CsAgSe in Cmcm by r2SCAN+rVV10 shifted to the HSE06 gap -> index of refraction for a-polarized light (589 nm) 1.93, real part of the refractive index for E ∥ b at 589 nm 2.29, refractive index for 589 nm light polarised parallel to the c-axis 2.40